| formula | symmetry | functional | result |
|---|---|---|---|
| Eu2MnSi2O7 | No. 113 | r²SCAN+U | mean atoms-in-molecules (AIM) basin volume for Eu 19.1 Å3; mean atoms-in-molecules (AIM) basin volume for Mn 12.0 Å3; mean atoms-in-molecules (AIM) basin volume for Si 2.9 Å3; mean atoms-in-molecules (AIM) basin volume for O 16.3 Å3 |
| C14H8Br2S2 | C2/c | r²SCAN+rVV10 | mean atoms-in-molecules (AIM) basin volume for C 10.0 Å3; mean atoms-in-molecules (AIM) basin volume for H 6.1 Å3; mean atoms-in-molecules (AIM) basin volume for S 23.3 Å3; mean atoms-in-molecules (AIM) basin volume for Br 36.6 Å3 |